{"formula": "Mn4ZnGa3", "sg": "Pmmm", "xc": "r²SCAN", "d(log moment)/d(log volume)": 0.87, "K [GPa]": 89.1}